{"compound": "SnSrNa₂Cl₆", "space_group": "R3", "system": "calcium incorporated on the sodium sublattice (site 1 of 2), substituted fraction x = 1/8", "method": "DFT-HSE06", "calculated largest spacing between adjacent energy levels near the Fermi level [eV]": 3.906, "calculated energy gap between occupied and unoccupied states [eV]": 0.000, "total spin magnetic moment of the cell [Bohr magnetons]": 1, "highest spin moment of any atom [Bohr magnetons]": 0.118}
{"compound": "AlCdSbSe", "space_group": "R3m", "method": "DD-RSH-CAM", "calculated largest spacing between adjacent energy levels near the Fermi level [eV]": 1.379, "calculated energy gap between occupied and unoccupied states [eV]": 1.379}
{"compound": "tavorite-type NiLiSO₄F", "method": "DFT-HSE06", "calculated largest spacing between adjacent energy levels near the Fermi level [eV]": 5.658, "calculated energy gap between occupied and unoccupied states [eV]": 5.658, "highest spin moment of any atom [Bohr magnetons]": 1.788}
{"compound": "Ga₂In₂S₃Se₃", "space_group": "R3", "system": "neutral sulfur antisite on the selenium site, supercell size: 40 atoms", "method": "DFT-HSE06", "calculated largest spacing between adjacent energy levels near the Fermi level [eV]": 0.426, "calculated energy gap between occupied and unoccupied states [eV]": 0.426}